Relaxed structures from a DFT study of an Al vacancy near the interface of SiO2 on the polar faces of Al0.25Ga0.75N

They can include metastable forms and reference structures, such as a clean host or a free molecule. Learned potentials proposed many of the starting structures, and made any amorphous part.

A periodic cell (Al39Ga118H12N150O146Si66, charge +1), relaxed in HSE06:
531
Lattice="11.0371 11.4701 0 -11.9201 11.4701 0 0.8757 -0.6175 24.9292" pbc="T T T"
N 1.859 20.301 0.45
N -2.979 7.166 0.488
N 2.31 8.832 0.454
N -3.422 18.643 0.492
N -6.853 11.055 0.599
N 4.629 11.059 0.597
N -2.07 4.151 0.694
N 3.299 5.713 0.729
N 0.167 6.439 0.717
N -6.056 7.921 0.685
N 5.427 7.929 0.697
N -2.514 15.625 0.691
N 2.855 17.181 0.726
N -0.278 17.91 0.712
N -0.711 9.552 0.844
N -5.677 16.361 0.751
N 5.801 16.356 0.752
N -1.104 1.129 0.937
N 1.038 3.389 0.859
N -3.69 10.311 0.865
N 7.788 10.316 0.857
N -10.038 11.879 0.873
N 1.448 11.881 0.875
N -1.539 12.604 0.932
N -4.694 13.368 0.887
N 6.787 13.369 0.878
N 0.598 14.86 0.856
N -1.161 21.028 0.853
N -7.786 14.165 0.952
N 3.697 14.159 0.959
Ga -1.18 7.705 1.233
Ga -7.386 9.284 1.203
Ga 4.1 9.297 1.22
Ga -1.624 19.178 1.235
Ga -0.321 4.694 1.344
Ga -3.446 5.398 1.25
Ga 1.926 7.031 1.271
Ga -4.257 8.491 1.291
Ga 7.224 8.508 1.309
Al -10.423 10.059 1.281
Al 1.064 10.06 1.279
Ga -5.124 11.545 1.34
Ga -8.179 12.32 1.297
Ga 3.311 12.313 1.317
Ga -0.761 16.164 1.341
Ga -3.888 16.876 1.251
Ga 1.481 18.495 1.267
Ga -2.463 2.387 1.411
Ga 2.788 3.973 1.43
Al 5.023 6.172 1.379
Al -1.973 10.851 1.417
Al 9.491 10.851 1.44
Ga 6.356 11.55 1.355
Ga -2.897 13.861 1.4
Ga 2.352 15.438 1.429
Al 4.58 17.634 1.376
Al 0.594 1.651 1.46
Al 0.161 13.122 1.459
Ga -6.014 14.643 1.497
Ga 5.471 14.634 1.504
N -3.439 5.444 3.243
N -1.201 7.72 3.216
N -4.319 8.466 3.24
N -7.37 9.213 3.207
N 4.114 9.227 3.223
N 1.113 9.982 3.2
N -3.88 16.918 3.245
N -1.642 19.189 3.216
N 0.667 21.452 3.204
N 0.63 1.645 3.325
N -0.305 4.691 3.291
N 5.01 6.219 3.282
N 1.976 7.013 3.26
N 7.166 8.482 3.26
N -2.013 10.796 3.292
N 9.45 10.792 3.314
N -5.141 11.546 3.327
N 6.339 11.556 3.306
N -8.194 12.332 3.274
N 3.293 12.323 3.29
N 0.194 13.113 3.324
N -2.936 13.872 3.347
N -0.746 16.158 3.288
N 4.568 17.683 3.28
N 1.533 18.478 3.256
N 2.811 3.999 3.366
N 8.537 13.873 3.354
N -6.01 14.675 3.412
N 5.472 14.672 3.417
N 2.371 15.465 3.364
Ga -3.797 10.254 3.842
Ga 1.032 3.437 3.945
Ga -2.083 4.206 3.923
Al 3.266 5.752 3.908
Ga 0.17 6.481 3.873
Ga -2.96 7.212 3.887
Al -6.053 7.979 3.855
Al 5.43 7.99 3.864
Al 2.394 8.758 3.881
Ga -0.681 9.498 3.852
Ga 7.665 10.272 3.914
Ga -6.915 11.011 3.859
Ga 4.581 11.019 3.918
Ga -9.969 11.798 3.869
Ga 1.519 11.796 3.873
Ga -1.584 12.592 3.917
Ga 9.886 12.591 3.926
Ga -4.705 13.334 3.924
Ga -7.798 14.128 3.94
Ga 3.686 14.123 3.946
Ga 0.595 14.907 3.944
Ga -2.522 15.682 3.92
Al -5.596 16.45 3.918
Al 5.883 16.441 3.917
Al 2.823 17.215 3.906
Ga -0.274 17.951 3.871
Ga -3.402 18.693 3.894
Al 1.943 20.222 3.876
Ga -1.134 20.969 3.86
Ga 6.773 13.34 3.968
N 3.237 5.762 5.814
N 0.191 6.453 5.85
N -2.944 7.228 5.845
N -6.063 8.015 5.779
N 5.423 8.036 5.777
N 2.418 8.739 5.81
N -0.671 9.505 5.806
N -3.63 10.085 5.771
N -7.168 10.924 5.792
N -9.994 11.814 5.82
N 1.508 11.81 5.821
N -4.65 13.6 5.832
N 5.889 16.439 5.816
N -5.595 16.472 5.817
N 2.794 17.223 5.812
N -0.252 17.925 5.848
N -3.391 18.721 5.848
N 1.949 20.193 5.809
N -1.14 20.983 5.81
N 0.996 3.446 5.878
N -2.031 4.209 5.871
N 7.629 10.31 5.873
N 4.605 11.011 5.884
N -1.583 12.587 5.861
N 9.878 12.581 5.862
N 6.754 13.308 5.904
N -7.808 14.132 5.887
N 3.678 14.12 5.886
N 0.561 14.916 5.878
N -2.458 15.708 5.871
Al 1.931 6.988 6.42
Al 4.152 9.261 6.449
Ga 9.435 10.78 6.445
Al 1.481 18.439 6.421
Ga 0.605 1.629 6.471
Ga 2.77 3.975 6.457
Al -0.293 4.699 6.451
Ga -3.393 5.445 6.516
Ga 5.008 6.272 6.502
Ga -1.165 7.742 6.457
Ga -4.319 8.437 6.52
Ga 7.181 8.512 6.495
Al -7.361 9.176 6.477
Ga 1.084 10.032 6.454
Ga -1.966 10.796 6.464
Al 6.33 11.557 6.482
Ga 3.268 12.312 6.477
Ga -8.264 12.361 6.501
Ga 0.201 13.096 6.471
Ga -2.857 13.9 6.48
Ga 8.542 13.864 6.454
Ga -6.071 14.723 6.516
Ga 5.46 14.651 6.486
Ga 2.347 15.426 6.454
Al -0.718 16.178 6.453
Ga -3.834 16.946 6.518
Ga 4.569 17.694 6.502
Ga -1.612 19.217 6.458
Ga 0.613 21.502 6.455
N -0.292 4.671 8.335
N 1.934 6.966 8.322
N -0.727 16.141 8.336
N 1.494 18.431 8.323
N 0.652 1.582 8.414
N 2.813 3.924 8.391
N -1.198 7.776 8.405
N -7.298 9.226 8.374
N 4.185 9.236 8.362
N -10.406 10.098 8.421
N 1.076 10.097 8.419
N -2.021 10.773 8.385
N 9.444 10.768 8.381
N 6.324 11.579 8.378
N -8.25 12.365 8.44
N 3.236 12.358 8.431
N 0.214 13.049 8.415
N -2.925 13.862 8.385
N 8.54 13.855 8.372
N 5.428 14.7 8.439
N 2.374 15.391 8.389
N -1.637 19.244 8.406
N -3.44 5.442 8.467
N -6.414 6.248 8.495
N 5.062 6.255 8.495
N -4.343 8.474 8.466
N 7.139 8.484 8.46
N -6.061 14.715 8.455
N -3.881 16.917 8.47
N -5.152 11.59 8.657
Ga 0.124 6.465 8.935
Ga 2.392 8.763 8.916
Al 3.681 14.148 8.938
Ga -0.319 17.937 8.941
Ga 1.93 20.225 8.925
Ga 1.031 3.395 9.036
Ga -2.058 4.162 9.015
Ga 3.278 5.692 9.031
Ga -3.77 10.244 9.004
Ga 7.663 10.286 8.999
Ga 4.567 11.045 9.023
Al 1.524 11.841 9.049
Ga -1.597 12.575 8.989
Ga 9.868 12.572 8.971
Ga 6.77 13.38 9.019
Ga -4.692 13.453 9.043
Al -7.808 14.157 8.96
Ga 0.599 14.863 9.037
Ga -2.49 15.654 9.024
Ga 2.838 17.153 9.033
Ga -2.951 7.227 9.108
Ga -0.68 9.534 9.086
Ga -6.974 11.028 9.052
Al -9.973 11.844 9.056
Al -5.598 16.445 9.146
Al 5.882 16.419 9.136
Ga -3.401 18.718 9.104
Ga -1.141 21.011 9.078
Al -6.055 8.001 9.168
Al 5.428 8.017 9.151
N 2.365 8.691 10.849
N -7.833 14.201 10.788
N 3.649 14.198 10.772
N -2.043 4.106 10.923
N 0.158 6.492 10.858
N -3.773 10.29 10.919
N 7.7 10.294 10.914
N -1.617 12.589 10.884
N 9.861 12.587 10.871
N -2.481 15.58 10.929
N -0.282 17.96 10.861
N 1.919 20.158 10.856
N 0.992 3.312 10.979
N 3.205 5.728 11.012
N -2.941 7.243 11.044
N -6.958 11.024 11.031
N 4.535 11.025 11.01
N -9.924 11.862 11.003
N 1.556 11.86 10.998
N -4.662 13.403 10.987
N 6.816 13.386 10.967
N 0.553 14.78 10.98
N 2.765 17.195 11.013
N -3.381 18.716 11.043
N -6.134 8.08 11.148
N 5.347 8.083 11.14
N -0.643 9.584 11.08
N -5.604 16.41 11.102
N 5.875 16.403 11.095
N -1.089 21.054 11.075
Al 1.877 6.958 11.174
Al 1.436 18.423 11.183
Ga -0.282 4.676 11.52
Ga 9.435 10.835 11.545
Ga -5.124 11.586 11.512
Ga 6.357 11.584 11.513
Ga -8.12 12.481 11.526
Ga 3.367 12.473 11.497
Al 8.583 13.839 11.545
Ga -0.716 16.146 11.524
Al 0.546 1.543 11.554
Ga -10.302 10.054 11.575
Ga 1.188 10.053 11.58
Ga -2.033 10.835 11.562
Al 0.115 13.011 11.558
Al -2.886 13.848 11.561
Ga -6.105 14.565 11.593
Ga 5.382 14.551 11.574
Ga 2.312 15.361 11.646
Ga 2.743 3.901 11.651
Ga -3.316 5.404 11.661
Ga -1.141 7.738 11.739
Ga -4.258 8.536 11.686
Ga 7.222 8.547 11.68
Al -7.541 9.33 11.672
Al 3.947 9.338 11.652
Ga -3.755 16.884 11.665
Ga -1.585 19.212 11.738
Ga 4.971 6.226 11.802
Ga 4.532 17.682 11.804
O -6.859 13.455 13.035
O 4.628 13.462 13.028
O -8.795 9.728 13.113
O 2.677 9.734 13.105
O 0.233 0.943 13.165
H 2.798 3.79 13.174
O -0.203 12.411 13.168
O -2.595 13.608 13.246
O 8.877 13.605 13.233
H 2.363 15.254 13.169
O -0.101 5.155 13.252
H -0.939 7.855 13.258
O -4.976 11.409 13.278
O 6.495 11.401 13.281
O -0.536 16.621 13.257
H -1.373 19.323 13.256
O -2.786 5.255 13.373
O -3.949 8.928 13.445
O 7.529 8.921 13.445
O -3.222 16.716 13.375
O 4.969 6.051 13.625
O 4.535 17.524 13.627
O -2.393 11.045 13.714
O 9.08 11.044 13.715
Si 9.856 12.553 13.945
Si -3.98 10.418 14.032
Si 7.496 10.412 14.031
Si -1.613 12.554 13.953
Si -1.4 5.239 14.187
Si -1.836 16.706 14.19
O 3.263 7.695 14.636
Si -6.724 13.743 14.649
Si 4.758 13.743 14.641
O 2.827 19.163 14.643
Si -8.476 9.272 14.694
Si 2.998 9.276 14.686
O -5.548 14.88 14.774
O 5.932 14.882 14.777
O -7.09 10.043 14.923
O 4.383 10.044 14.917
Si 4.129 6.357 14.967
Si 3.693 17.823 14.969
O -8.197 14.183 15.147
O 3.285 14.181 15.143
O -1.315 3.999 15.212
O 2.993 5.223 15.238
O -1.395 6.549 15.172
O -1.751 15.468 15.218
O 2.555 16.69 15.233
O -1.835 18.018 15.173
O -0.849 1.457 15.477
O 5.164 12.482 15.55
O -1.283 12.925 15.485
O -4.559 10.484 15.55
O 6.917 10.477 15.55
O -6.316 12.483 15.556
O 1.153 3.23 15.682
O 0.716 14.699 15.69
Si 2.682 3.746 15.824
O -9.599 9.546 15.821
O 1.875 9.547 15.816
Si 2.247 15.214 15.823
O -3.733 5.583 15.891
Si -6.105 10.917 15.858
Si 5.371 10.916 15.852
O -4.175 17.054 15.887
Si -0.412 2.948 16.004
Si -0.849 14.418 16.011
Si -4.804 15.542 16.066
Si 6.675 15.54 16.07
O -6.44 6.569 16.336
O 5.035 6.573 16.333
Si -2.539 6.659 16.289
Si -2.981 18.13 16.288
O -2.846 8.255 16.528
O 8.635 8.255 16.526
O -1.003 21.112 16.648
O -0.564 9.643 16.65
O -3.786 14.481 16.733
O 7.694 14.479 16.735
O -5.999 15.736 17.144
Si 0.963 9.387 17.164
O 5.483 15.734 17.152
Si 0.521 20.856 17.167
O 4.896 10.572 17.347
O 2.965 3.785 17.391
Si -2.01 9.381 17.356
Si 9.47 9.382 17.354
O -6.578 10.573 17.354
O 2.534 15.26 17.389
O -0.859 3.05 17.568
O -2.873 10.73 17.633
O 8.61 10.732 17.63
O -1.303 14.519 17.573
Si 5.58 5.76 17.663
O -2.021 6.165 17.741
Si 5.142 17.228 17.668
O -2.466 17.634 17.74
O 1.079 7.931 17.912
O 0.636 19.401 17.915
Si -2.413 2.959 18.072
Si -2.858 14.431 18.071
O -10.053 10.531 18.236
O 1.426 10.531 18.235
O -4.565 6.271 18.492
O 6.91 6.271 18.489
O 4.38 5.629 18.725
O 3.941 17.101 18.731
Si 3.123 4.603 18.751
Si 2.685 16.075 18.751
Si -3.056 5.768 18.922
O -1.602 8.908 18.854
Si -6.544 11.007 18.91
Si 4.935 11.008 18.902
O -3.051 13.051 18.863
O 8.435 13.051 18.865
Si -3.502 17.238 18.921
O -2.043 20.377 18.851
O 1.82 5.534 18.98
Si -3.448 11.501 18.96
Si 8.031 11.501 18.957
O 1.381 17.004 18.978
O -2.901 4.156 19.064
O -7.427 12.355 19.12
O 4.051 12.356 19.112
O -3.348 15.627 19.063
O -5.018 11.386 19.183
O 6.461 11.39 19.172
Si 1.381 7.061 19.274
Si 0.936 18.528 19.276
O 3.391 3.422 19.808
O -7.031 9.723 19.79
O 4.451 9.725 19.787
Si -10.236 11.089 19.76
Si 1.246 11.088 19.76
O 2.947 14.892 19.806
O 2.105 1.165 19.966
O 2.61 7.801 20.012
O 1.667 12.634 19.968
O 2.162 19.271 20.018
Si -8.335 13.316 20.077
Si 3.147 13.316 20.074
Si -1.523 9.838 20.186
Si 9.953 9.836 20.184
O -0.282 10.86 20.19
O 11.192 10.86 20.188
O -2.575 6.488 20.28
O 0.096 6.897 20.268
O -2.811 10.789 20.27
O 8.663 10.784 20.266
O -3.021 17.956 20.28
O -0.35 18.357 20.268
Si -8.212 9.097 20.714
Si 3.273 9.096 20.711
O 2.146 10.25 20.804
O -9.335 10.253 20.805
Si -1.298 7.124 21.047
Si -1.743 18.591 21.048
O -1.447 8.715 21.324
O -1.887 20.181 21.321
O -7.583 13.355 21.504
O 3.907 13.357 21.495
O -6.117 11.222 22.096
O 5.359 11.218 22.1
O -7.839 8.658 22.24
O 3.645 8.652 22.236
O -1.382 6.461 22.555
Si -6.673 12.631 22.598
Si 4.811 12.632 22.594
O -1.828 17.929 22.558
O 5.362 4.204 23.233
O -5.329 8.632 23.171
O 6.15 8.636 23.179
O 4.922 15.67 23.236
O 0.005 4.287 23.299
O 1.57 7.31 23.262
O -0.439 15.752 23.293
O 1.122 18.776 23.256
O -1.265 1.921 23.391
O -2.689 4.109 23.403
O 2.767 4.699 23.358
O -4.077 6.251 23.396
O -5.488 13.415 23.383
O -1.709 13.386 23.395
O 6 13.414 23.375
O -3.134 15.569 23.395
O 2.322 16.166 23.356
O -4.518 17.724 23.408
O 1.554 0.873 23.518
Ga -5.453 10.37 23.524
Ga 6.031 10.375 23.532
O 1.118 12.338 23.514
O 4.237 18.081 23.549
O 4.682 6.615 23.558
O -2.747 8.321 23.591
O 8.734 8.328 23.583
Si 2.718 8.373 23.554
O 10.345 10.343 23.646
O -3.711 10.901 23.607
O 7.773 10.905 23.593
Si 2.264 19.844 23.552
Ga 1.206 5.569 23.687
Si -2.519 6.732 23.674
O -9.465 9.856 23.687
O 2.031 9.858 23.688
O -1.136 10.341 23.659
O -7.784 12.112 23.742
O 3.696 12.128 23.739
Ga -4.897 15.191 23.723
Ga 6.584 15.185 23.726
Ga 0.761 17.036 23.683
Si -2.961 18.213 23.68
Si -1.26 3.463 23.806
Si -5.325 7.228 23.838
Si 6.157 7.235 23.85
Si -1.705 14.931 23.801
Ga -0.193 0.589 23.883
Si 4.215 5.079 23.856
Ga -0.627 12.059 23.878
Si 3.771 16.545 23.852
Si -2.608 9.845 24.021
Si 8.873 9.851 24.018
Si -9.198 11.408 24.043
Si 2.292 11.411 24.044
H 1.942 2.754 24.765
H 0.119 9.025 24.754
H -3.858 12.72 24.792
H 7.625 12.721 24.783
H 1.503 14.224 24.762
H -0.342 20.511 24.764
H -6.813 13.593 24.869
H 4.667 13.577 24.876
